Simulation summary

Pb2SnTiO6 (Pmm2) / HSE06 / computed minimum vertical band gap 3.088 eV
ordered Ga<sub>2</sub>Sb<sub>0.5</sub>P<sub>1.5</sub>As (Cm, no. 8), (001) biaxial strain, ε = +2% / PBE0@PBE / computed minimum vertical band gap 1.333 eV
cesium hexafluorostannate(IV) (P-3m1, no. 164) / PBEsol / computed minimum vertical band gap 5.143 eV
ordered SnS<sub>1.5</sub>Se<sub>0.5</sub> (Imm2, no. 44) / PBEsol / computed minimum vertical band gap 0.599 eV